We ran r²SCAN on V_Si^{×} in Sc3MnAl3Si2 (space group P-62m, #189) (at the Si-rich extreme) and found that its unrelaxed defect formation energy is 2.39 eV and its ΔM_tot is 0.1 μ_B.